## Sc6C2Bi3 (101) surface [I4/mmm], 8.7 Å slab
DFT (PBEsol) results
WF: 3.31 eV

## TbCuSb2 (100) surface [P4/nmm], 8.6 Å slab
PBEsol+SOC results
WF: 4.01 eV

## Rh2In5 [C2/m], (100) surface, 13.2 Å film
DFT (PBEsol) results
WF: 4.42 eV

## TaNbVW (110) surface [F-43m], 4.5 Å slab
hybrid DFT (HSE06) results
WF: 4.61 eV

## VPd2 (100) surface [Immm], 12.1 Å slab
HISS results
WF: 4.20 eV

## Ba3CaMg2 (110) surface [P4/mmm], 9.0 Å slab
hybrid DFT (HSE06) results
WF: 2.48 eV

## Sc5HfZn6, slab model of the (010) surface, ~14 Å slab cut parallel to {110} of the cubic parent structure, with Y occupying the outermost Sc sites
hybrid DFT (HSE06) results
WF: 3.22 eV

## Ti4CN3 (110) surface [P2/c], 7.6 Å slab
optB88-vdW results
WF: 3.14 eV

## Sr2LaAg6 [P6/mmm], (10-10) surface, 7.1 Å film
HISS results
WF: 3.24 eV

## Ca2Ni3CuSi2 [P3m1], (11-20) surface, 4.0 Å film
HSE12s results
WF: 3.51 eV

## Ge3C, slab model of the (11-20) surface, ~7 Å slab cut parallel to {110} of the cubic parent structure, with Sn occupying the outermost Ge sites
optPBE-vdW results
WF: 4.35 eV

## MgFe6Ge4 (0001) surface [R-3m], 19.5 Å slab
DFT (r2SCAN) results
WF: 4.87 eV